crystal, symmetry, method, result, experimental value
fcc copper, -, GGA-PBE, transverse acoustic velocity v_T in polycrystalline form 2.399 km/s; Debye temperature Θ_D from the average sound velocity 350.4 K, "transverse speed of sound = 2.27 km/s (298 K), Debye temperature = 345 K (approximate)"
LuYZrTa, No. 25, r²SCAN, unit cell dimension a 3.254 Å; cell parameter along the b axis 5.146 Å; cell parameter along the c axis 5.894 Å; calculated density 9.020 g/cm³; mean nearest-neighbour (NN) spacing 3.096 Å; minimum distance from Y to its nearest neighbors 3.207 Å, -